Calculated properties

Compound & Space group & System & Method & Result \\
\hline
Zr6CN & P-31c & (11-24) surface & DFT (r2SCAN) & surface energy σ 1.98 J/m^2 \\
BaEr3Ir7Si7 & P4/nmm & - & DFT (r2SCAN) & formation energy -1.12 eV per atom \\